## (010)-oriented Cd<sub>2</sub>HgO<sub>3</sub> surface (space group Imm2, No. 44), 10.8 Å film
LDA results
ionization energy: 6.0 eV

## In<sub>5</sub>GaTeSe<sub>5</sub> (space group Cm, No. 8), free-standing 2D crystal, 1 layer
HISS results
remark: doubtful
ionization energy: 6.5 eV

## (101)-oriented Cs<sub>2</sub>Ga<sub>3</sub> surface (space group I4/mmm, No. 139), 5.8 Å film
WC results
ionization energy: 1.5 eV

## SrH<sub>2</sub>S<sub>2</sub> (space group P-3m1, No. 164), free-standing 2D crystal, 4 layers
r²SCAN+D4 results
ionization energy: 5.5 eV

## ordered GaTe<sub>0.5</sub>Se<sub>0.5</sub> (space group Pnma, No. 62), free-standing 2D crystal, 2 layers
TASK results
ionization energy: 5.4 eV

## MoSSe (space group Pmmn, No. 59), free-standing 2D crystal, 4 layers
r²SCAN+D3(BJ) results
ionization energy: 5.3 eV

## (001)-oriented Cu<sub>4</sub>ZrS<sub>4</sub> surface (space group I-42m, No. 121), 5.3 Å film
LDA results
ionization energy: 5.3 eV

## CrPO5 (space group P4/n), sheet, 1 layer
rVV10 results
ionization energy: 7.2 eV

## (010)-oriented ordered Mg<sub>0.25</sub>Zn<sub>0.75</sub>O surface (space group Cmcm, No. 63), 7.8 Å film
r²SCAN+rVV10 results
ionization energy: 5.1 eV

## ordered Zr<sub>0.25</sub>Ti<sub>0.75</sub>Se<sub>2</sub>, free-standing 2D crystal
LDA results
ionization energy: 5.6 eV

## CdPSe<sub>2</sub>S (space group C2/m, No. 12), free-standing 2D crystal, 1 layer
LDA+SOC results
ionization energy: 5.9 eV

## Hf2Pt2S3Se5, sheet
HISS results
remark: doubtful
ionization energy: 6.3 eV

## (100)-oriented Ba<sub>2</sub>SbSnP surface (space group P2<sub>1</sub>/m, No. 11), 14.7 Å film
TM results
ionization energy: 2.8 eV

## magnesium telluride (MgTe), (010)-oriented slab, about 14 Å thick, with Se for the outermost Te
GGA-PBEsol results
ionization energy: 5.6 eV

## (010)-oriented CsHg<sub>2</sub>GaSe<sub>4</sub> surface (space group I222, No. 23), 12.4 Å film
HSE results
ionization energy: 6.2 eV

## (110)-oriented NaTl<sub>2</sub>AlF<sub>6</sub> surface (space group Fm-3m, No. 225), 11.7 Å film
HSEsol+SOC results
ionization energy: 7.5 eV

## (11-20)-oriented KLuO<sub>2</sub> surface (space group R-3m, No. 166), 10.1 Å film
r²SCAN+D3(BJ)-ATM results
ionization energy: 3.7 eV

## LaAlWO6 (space group P312), (11-20) surface, 5.1 Å film
r²SCAN+D3(BJ) results
ionization energy: 7.7 eV

## (010)-oriented ScInZnSe<sub>3</sub> surface (space group P2<sub>1</sub>/m, No. 11), 3.9 Å film
HSE results
ionization energy: 6.1 eV

## (110)-oriented CsBr<sub>2</sub> surface (space group I4/mmm, No. 139), 13.8 Å film
r²SCAN results
ionization energy: 5.8 eV

## zinc(II) oxide (ZnO) (space group R3m, No. 160), (11-20)-oriented surface, 4.8 Å film
r²SCAN+D3(BJ)-ATM results
ionization energy: 6.0 eV
expt.: ZnO (P63mc): ionisation energy 7.3 eV (n-type, depends on adsorbed gases)

## TiMo<sub>2</sub>S<sub>5</sub>Se (space group Cm, No. 8), free-standing 2D crystal, 2 layers
LDA results
ionization energy: 6.1 eV

## VSn<sub>2</sub>S<sub>5</sub>Se (space group Cm, No. 8), free-standing 2D crystal, 1 layer
r²SCAN+D3(BJ) results
remark: doubtful
ionization energy: 6.3 eV

## FeSbSe (space group P21/c), (010) surface, 6.0 Å film
GGA-PBEsol results
ionization energy: 4.8 eV